Simulation summary

Q: What does r2SCAN+rVV10 give for non-polar orthorhombic (Pbcn) HfO2 with S on 3.12% of the anion sites (stress-free, Hf32O62S2 cell) (remark: not checked against measurements)?
A: The pseudocubic lattice parameter, shortest axis is 4.949 angstrom, the pseudocubic lattice parameter bpc, with apc ≤ bpc ≤ cpc is 5.224 angstrom and the longest cell edge in the pseudocubic setting is 5.720 angstrom.

Q: What does transition-state theory on r2SCAN+rVV10 give for a single Bi adatom on Si(111), with one F on each top Si atom (remark: this method missed its lab check on barriers; the search for paths was incomplete; the adatom is metastable, as it's lower once it enters or rearranges the surface; an idealized termination; the prefactor is assumed, and may be tenfold off; only a scale, as the barrier is under 3 kT)?
A: The single-path hopping rate in the most favorable direction at 25 °C is 4.2e+12 s⁻¹, the single-path hopping rate in the most favorable direction at 100 °C is 5.7e+12 s⁻¹, the single-path hopping rate in the most favorable direction at 250 °C is 8.7e+12 s⁻¹ and the single-path hopping rate in the most favorable direction at 400 °C is 1.2e+13 s⁻¹.

Q: What does PBEsol on HSE06 geometries give for the N_O–Ge_Al complex in corundum (Al2O3) (charge +1, spin 1/2, about C1 symmetry, nucleus: O with 4 Al at 1.85 to 1.99 Å, 2.73 Å from the atom with the most spin)?
A: The ¹⁷O isotropic hyperfine coupling constant is -0.82 MHz, the uniaxial hyperfine constant b of the oxygen-17 nucleus (A∥ = a + 2b) is -3.35 MHz, the ¹⁷O quadrupole coupling constant is 2.18 MHz and the Voronoi atomic spin population ρ is 0.018 electrons.

Q: What does DFT-r2SCAN give for a Zn atom (with a share of the trapped electrons; neighbours O at 1.85 and 2.19 Å; nearest metal Ga at 2.41 Å; 3.82 Å from the defect) at interstitial H (charge -1; as a hydroxyl; nearest metals Zn at 2.4 Å, Ga at 2.5 Å, Ga at 2.6 Å, Zn at 2.7 Å and Ga at 3.0 Å) in amorphous Ga-Zn mixed oxide with a molar Ga-to-Zn ratio of 1:1 (remark: such values missed their lab check; a learned potential made the glass; metals trap two of the electrons; includes a lasting rearrangement of the glass)?
A: The ⁶⁷Zn NMR quadrupolar coupling parameter C_Q is -44.6 MHz and the EFG asymmetry parameter η is 0.81.

Q: What does r2SCAN ΔSCF on r2SCAN+rVV10 geometries give for an N atom (bonded to 2 C and Ta; one of 3 alike) of intact adsorbed Ta(NMe2)5 on β-Si3N4 (0001) surface without adsorbates (coverage 0.67 per nm²) (remark: its lab check passed, but had no case like this; the surface is metastable, as it has a lower form; at best metastable, as a reacted form is lower)?
A: The N 1s core ionization energy (relative to the vacuum level of the surface with no adsorbate, calibrated using one experimental peak) is 404.12 eV, the binding energy offset of the nitrogen 1s photoemission peak from the substrate's own peak is 1.49 eV, the initial-state part of BE(N 1s) − BE(substrate N 1s) is 1.64 eV and the ΔBE_final(N 1s) vs. substrate peak is -0.15 eV.

Task: estimate the G0W0@ωB97X-D3(BJ)//ωB97X-D3(BJ) result for gaseous InBr3(CO) (name: tribromo(carbonyl)indium) (remark: not checked against measurements).
Answer: negative of the energy of occupied level 8 relative to vacuum, counted from the highest, degenerate levels grouped 21.1 eV, negative of the energy of occupied level 9 relative to vacuum, counted from the highest, degenerate levels grouped 23.6 eV, negative of the energy of occupied level 10 relative to vacuum, counted from the highest, degenerate levels grouped 24.1 eV, negative of the energy of occupied level 11 relative to vacuum, counted from the highest, degenerate levels grouped 26.0 eV, negative of the energy of occupied level 12 relative to vacuum, counted from the highest, degenerate levels grouped 26.1 eV and negative of the energy of occupied level 13 relative to vacuum, counted from the highest, degenerate levels grouped 37.4 eV

Q: What does r2SCAN-D4/SMD//B3LYP-D4 give for the aqueous cleavage of the Si-B bond of SiF3-BH3⁻ (a cluster model of boron-doped silicon) by water (3 further explicit waters, in pure water, associative path) (remark: this method missed its lab check)?
A: The overall free-energy barrier ΔG‡ (25 °C, largest climb from the reactants or any earlier minimum) is 122.7 kJ/mol and the log₁₀(k_TST/s⁻¹) per bond (pure H₂O, 25 °C) is -8.7.

Task: estimate the DFT-HSE06 result for N on O's site next to Y on Hf's site in HfZrO4 in Pc (polar orthorhombic phase, Hf and Zr in alternate (001) planes, charge +3, spin 1/2, on the O site with 2 Hf and 1 Zr at a mean 2.11 Å, about C1 symmetry, nucleus: O with 1 N at 1.35 Å, 1 Hf at 2.23 Å, 1 Zr at 2.34 Å and 1 Y at 2.45 Å, 1.35 Å from the atom with the most spin).
Answer: ¹⁷O isotropic hyperfine coupling constant -17.4 MHz, uniaxial hyperfine constant b of the oxygen-17 nucleus (A∥ = a + 2b) -24.0 MHz, ¹⁷O quadrupole coupling constant -12.3 MHz, EFG asymmetry parameter η 0.19, Voronoi atomic spin population ρ 0.128 electrons and site-projected net spin of s character (PAW sphere) 0.003 electrons